HSE06 run on monoclinic hafnium dioxide, Ru at the Hf position, net spin 3 μB at charge +1 and 2 μB at charge 0 (remark: the host also self-traps holes; such energies were too low in their lab check) finished: vertical emission energy for radiative hole capture at charge state 0 = 1.00 eV, vertical optical ionization energy, hole to the valence band, initial charge state +1 = 2.62 eV